First-principles data

Zr2SiAsSe2 in P-4m2 by r²SCAN+rVV10 → unscreened Drude plasma frequency ħω_p 4.00 eV, minimum Drude plasma frequency over polarization directions 1.64 eV, lowest plasmon frequency 19.37 eV, percentage of solar radiation absorbed by an opaque slab 53 %, luminous transmittance of a 10 nm thick film 30 %, bandwidth of hyperbolic dispersion 0.07 eV